Simulation summary

- RhAl (space group Pm-3m, #221), Cl bound to the Rh vacancy, Cl next to 8 Al and 5 Rh, including the vacancy's formation, Cl taken from HCl with release of H2, removed Rh referred to the pure element: PBEsol on rescaled r²SCAN geometries (remark: not checked against measurements) solution energy without ZPE correction 5.15 eV, energy of dissolution (r2SCAN ZPVE included) 5.13 eV
- Ti2N (space group P4_2/mnm, #136), substitutional Si on the N site (Si_{N}), rich limits set by the pure elements or spontaneous vacancies, ignoring other compounds: optB86b-vdW on r²SCAN geometries (remark: not checked against measurements) heat of solution of bulk silicon at the Ti-rich limit 1.23 eV, heat of solution of bulk silicon at the N-rich limit 5.58 eV
- fluorinated silicate glass (SiOF) containing 7 at.% F (Si36F8O68 cell), one HF molecule, at one cell's lowest site, centred 2.54 Å from the nearest atom of the undisturbed glass, closest contact H to F 1.69 Å: rev-vdW-DF2 on r²SCAN+rVV10 geometries (remark: not checked against measurements; the glass is a bond-switching model) incorporation energy E_inc (free-gas reference, negative means bound) -0.37 eV
- MoSi2 (space group I4/mmm), Ag on Mo's site: PBEsol on r²SCAN geometries (remark: not checked against measurements; may not be converged with the cell's size) E_sol(Ag), μ_Ag = E_bulk(Ag), μ_Mo = E_bulk(Mo) 4.01 eV
- hydrogenated amorphous silicon nitride (SiN:H) with 20% H (modelled as Si44N62H26), one N2 molecule, at one cell's lowest site, centred 2.9 Å from the nearest atom of the undisturbed glass, closest contact N to H 2.42 Å: r²SCAN on r²SCAN+rVV10 geometries (remark: not checked against measurements; the glass is a bond-switching model; for the intact gas, which may also react with the glass) incorporation energy E_inc (free-gas reference, negative means bound) -0.12 eV
- W (space group Im-3m), interstitial N, most stable site, N next to 6 W, N taken from N2 gas: r²SCAN+rVV10 on rescaled r²SCAN geometries (remark: the same calculation in r2SCAN missed its lab check on heats of solution) solution energy without ZPE correction 1.39 eV, energy of dissolution (r2SCAN ZPVE included) 1.42 eV
- TiAl3 (space group I4/mmm, #139), substitutional Ru on the Ti site (Ru_{Ti}): r2SCAN meta-GGA (remark: not checked against measurements) E_sol(Ru), μ_Ru = E_bulk(Ru), μ_Ti = E_bulk(Ti) 0.05 eV
- Ru (space group P6_3/mmc, #194), O bound to a monovacancy, O next to 3 Ru, including the vacancy's formation, O taken from O2 gas: RPBE on rescaled r²SCAN geometries (remark: not checked against measurements) solution energy without ZPE correction 1.70 eV, energy of dissolution (r2SCAN ZPVE included) 1.74 eV